Tm2Mo2O7 (I41/a)
functional: r2SCAN+U
share of the positive part of the expansion at 300 K that modes with a negative Grüneisen parameter cancel, by r2SCAN+U: 0.00 %

triclinic Mo2Er2O7 (P1)
functional: r2SCAN+U
share of the positive part of the expansion at 300 K that modes with a negative Grüneisen parameter cancel, by r2SCAN+U: 32 %
mean linear thermal expansion at 300 K in the full quasi-harmonic approximation by r2SCAN+U: 3.6 10⁻⁶/K